Boltzmann equation in r²SCAN+rVV10 run on LaY3Rh3PtSbTe3 (space group P6_3mc) finished: proportion of κL due to wave-like phonon tunnelling at 300 K (Boltzmann equation, r2SCAN) = 6.46 %, mean relative phonon linewidth at 300 K (BTE, r2SCAN) = 1.22 %
r2SCAN run on MgCdZn2P4 (space group P2_1) finished: density = 4.29 g cm⁻³, energy above the convex hull of competing phases = 102 meV per atom, atomization energy per atom = 2.70 eV atom⁻¹
r²SCAN+rVV10 run on Na2SnGeI3Br3 (space group R3), (2-1-13) facet finished: surface energy = 0.21 J m-2
HSE06 run on MgCdZnAs2 (space group P2_1/m) finished: computed min. direct gap = 0.98 eV
r²SCAN+rVV10 run on CsGa3S5 (space group P2_1/c) finished: bulk modulus B = 24 GPa
r2SCAN run on Ni2Cu3Zn4Ga (space group P4/mmm) finished: energy above the convex hull of competing phases = 10 meV per atom
r2SCAN run on Hf6Co2O (space group C2/m) finished: maximum magnetic moment on an individual atom = 0.85 Bohr magnetons, magnetisation μ0M = 0.00 T, modulus of the electron spin polarization P(EF) = 0.00 %, energy by which FM order is favored over the best competing order = -10 meV per magnetic atom
r²SCANh run on TlCuO (space group C2/c) finished: magnetization M = 0.00 μB per atom